Computed values

r2SCAN+rVV10 predicts that C13H13N3O in Pc has a ΔE_f of -0.12 eV per atom.
r2SCAN+rVV10 predicts that CuClF10 in P21/c has an absolute value of the nuclear quadrupole coupling constant of chlorine of 2.36 MHz and a highest pure quadrupole resonance frequency of chlorine of 1.20 MHz.